Calculated properties

Q: What does TASK on r²SCAN+rVV10 geometries give for a shorted capacitor of polar (Pca21) Hf0.5Zr0.5O2 (001) between N-ended TiN(111) electrodes (8 cation planes thick, ordered alloy, rock-salt TiN strained to fit the film, abrupt single-domain model, polarization counted from cubic fluorite, with 1 O removed for each outermost cation at its top interface, polarized toward the top interface) (remark: not checked against measurements; an electrode reconstructed; an electrode reconstructed in the reference capacitor)?
A: The ΔΦ_Bn (top interface, vs. stoichiometric interface) is -4.03 eV.

Task: estimate the RPBE on r²SCAN+rVV10 geometries result for a capacitor stack at 0 V (film: wurtzite AlN (0001), both electrodes: Ru (0001)) (8 cation planes thick, hcp Ru strained to fit the film, abrupt single-domain model, with 1/3 H added for each outermost cation at its top interface, polarized away from the top interface) (remark: not checked against measurements; sensitive to the k-mesh; sensitive to the k-mesh in the reference capacitor).
Answer: ΔΦ_Bn (top interface, vs. stoichiometric interface) 0.05 eV